Calculated properties

Calculations on a substitutional Ag impurity at the Zr site in zirconium trisulfide [P21/m] (doped with 25% silver) with r2SCAN+D3(BJ) (remark: doubtful: the moment doesn't fit the electron count, so bands are partly filled on this k-mesh) yield a net spin moment of the cell of 0.537 μB and a largest spin moment on one atom of 0.105 μB.